According to the study of adsorption in the RPA (on RPBE's orbitals and structures), the (10-10) surface of Sc3Mg2Pd3 (P63/mcm) has an E_top − E_other for CO (RPA, most favorable other site) of 0.04 eV.
According to the study of adsorption in the RPA (on RPBE's orbitals and structures), the (001) surface of CaRu2P2 (I4/mmm) has an E_top − E_other for CO (RPA, most favorable other site) of 0.09 eV.
At the the study of adsorption in the RPA (on RPBE's orbitals and structures) level, the (001) surface plane of Ge2LaNiRu (I-4m2, No. 119) shows an E_top − E_other for CO (RPA, most favorable other site) of -0.14 eV.
According to the study of adsorption in the RPA (on RPBE's orbitals and structures), the (110) surface of Ni2TiAl (Fm-3m) has an E_top − E_other for CO (RPA, most favorable other site) of 0.67 eV.
According to the study of adsorption in the RPA (on RPBE's orbitals and structures), the (112) surface of LaTi2Ir2 (I4/mmm) has an E_top − E_other for CO (RPA, most favorable other site) of 0.44 eV.
At the the study of adsorption in the RPA (on RPBE's orbitals and structures) level, the (001) surface of NaSrHg (I4/mmm) shows an E_top − E_other for CO (RPA, most favorable other site) of 0.11 eV.
At the the study of adsorption in the RPA (on RPBE's orbitals and structures) level, the (0001) surface of Ta2AlC MAX phase (P63/mmc) (sites: 2) shows an E_top − E_other for CO (RPA, most favorable other site) of 0.67 eV.
At the the study of adsorption in the RPA (on RPBE's orbitals and structures) level, the (112) surface of D022 TiAl3 (I4/mmm) (sites: 2) shows an E_top − E_other for CO (RPA, most favorable other site) of -0.80 eV.
According to the study of adsorption in the RPA (on RPBE's orbitals and structures), the (112) surface plane of Al2Pt2Y (I4/mmm, No. 139) has an E_top − E_other for CO (RPA, most favorable other site) of -0.09 eV.
According to the study of adsorption in the RPA (on RPBE's orbitals and structures), the (110) surface plane of B2 RuSc (Pm-3m, No. 221) has an E_top − E_other for CO (RPA, most favorable other site) of 0.07 eV.
According to the study of adsorption in the RPA (on RPBE's orbitals and structures), the (10-10) surface of HfReSi (P-62m) has an E_top − E_other for CO (RPA, most favorable other site) of 0.11 eV.
According to the study of adsorption in the RPA (on RPBE's orbitals and structures), the (0001) surface plane of NiSr2Zn (R3m, No. 160) has an E_top − E_other for CO (RPA, most favorable other site) of 0.21 eV.
According to the study of adsorption in the RPA (on RPBE's orbitals and structures), the (001) surface of WRu2 (I41/amd) has an E_top − E_other for CO (RPA, most favorable other site) of 0.62 eV.
According to the study of adsorption in the RPA (on RPBE's orbitals and structures), the (001) surface plane of CuGe2Hf2 (C2/m, No. 12) has an E_top − E_other for CO (RPA, most favorable other site) of -0.31 eV.
At the the study of adsorption in the RPA (on RPBE's orbitals and structures) level, the (001) surface plane of IrNbNi2 (Cmcm, No. 63) shows an E_top − E_other for CO (RPA, most favorable other site) of -0.25 eV.
At the the study of adsorption in the RPA (on RPBE's orbitals and structures) level, the (100) surface plane of AsGe2Pd8 (C2/m, No. 12) shows an E_top − E_other for CO (RPA, most favorable other site) of 0.06 eV and a RPA site energy difference for adsorbed H (atop minus most favorable other site) of 0.30 eV.